Computed values

Compound & Space group & Theory & Result \\
\hline
TlLaTe2 & R3m & PET-MAD-S 1.6 (machine-learned potential) & volume 39.1 Å³ per atom \\
rhombohedral AgAlS$_{2}$ & R$\bar{3}$m & PBEsol & formation energy -0.75 eV per atom \\